Compound  System  Functional  Remark  Average reaction energy per molecule [eV]  Reaction energy of putting back the most weakly held molecule [eV]
OH-terminated amorphous SiO2 (4.1 OH nm⁻²)  full inhibitor layer of tris(dimethylamino)(methyl)silane (bound by SiMe(NMe2)3 + H* → SiC5H15N2* + C2H7N), grafting density 1.4 molecules/nm², 1.45 nm² simulation cell  rev-vdW-DF2//r2SCAN+rVV10  r2SCAN+rVV10 missed its lab check on layers' densities and losses; one patch of a glass that a learned potential made; the slab has a lower form  -1.23  -1.16